Simulation summary

r²SCAN predicts that NiAl (CsCl prototype), Σ5 (310)[001] symmetric tilt GB, Mg on Ni site (segregation site: most compressed Ni, boundary area per solute atom = 0.78 nm²) (remark: not checked against measurements) has a solute binding energy relative to a substitutional site in bulk NiAl, negative if bound of 0.02 eV.